DFT results

r2SCAN+rVV10 predicts that a Cl atom (in BCl2; bonded to B) of reacted BCl3 (split into BCl2 (on Ir) and Cl (on Ir)) on bare Ir(111) (coverage 0.98 per nm²) (remark: other products may be lower) has a bond length Cl-B of 1.75 Å and a height above the adsorbate-free surface's top heavy atom of 3.5 Å. r2SCAN+rVV10 gives a Cl atom (in BCl2; bonded to B, and to Ru of the surface; one of 2 alike) of reacted BCl3 (split into BCl2 (on Ru) and Cl (on Ru)) on bare Ru(0001) (coverage 0.99 per nm²) (remark: other products may be lower) a bond length Cl-B of 1.88 Å, a bond length Cl-Ru (to the surface) of 2.48 Å and a height above the adsorbate-free surface's top heavy atom of 2.5 Å. r2SCAN+rVV10 gives a Cl atom (bonded to B, and to Hf of the surface) of intact adsorbed BCl3 on amorphous HfO2 with 6.7 OH groups/nm² (0.84 nm⁻² coverage) (remark: one small patch, and a learned potential made the glass; a bond of the surface opens) a bond length Cl-B of 1.97 Å, a bond length Cl-Hf (to the surface) of 2.83 Å and a height above the adsorbate-free surface's top heavy atom of -0.9 Å. r2SCAN+rVV10 predicts that a Cl atom (in BCl; bonded to B) of the adsorbed product of the step O-H* + O-BCl2* → (O)2BCl* + HCl (earlier: BCl3 binds at O-H and loses Cl as HCl) on amorphous SiO2 with 4.1 OH groups/nm² (0.69 nm⁻² coverage) (remark: one small patch, and a learned potential made the glass; the surface is metastable, as it has a lower form; the product may have lower forms) has a bond length Cl-B of 1.76 Å and a height above the adsorbate-free surface's top heavy atom of 1.8 Å. r2SCAN+rVV10 predicts that a Cl atom (bonded to B, and to Ti of the surface; one of 3 alike) of intact adsorbed BCl3 on bare TiN (100) substrate (0.86 nm⁻² coverage) has a bond length Cl-B of 1.91 Å, a bond length Cl-Ti (to the surface) of 2.73 Å and a height above the adsorbate-free surface's top heavy atom of 2.5 Å. r2SCAN+rVV10 predicts that a Cl atom (in BCl2; bonded to B, and to Mo of the surface) of the adsorbed product of the step BCl3 → BCl2* + Cl* on uncovered (110) face of molybdenum (0.89 nm⁻² coverage) (remark: the product may have lower forms) has a bond length Cl-B of 1.85 Å, a bond length Cl-Mo (to the surface) of 2.68 Å and a height above the adsorbate-free surface's top heavy atom of 2.7 Å.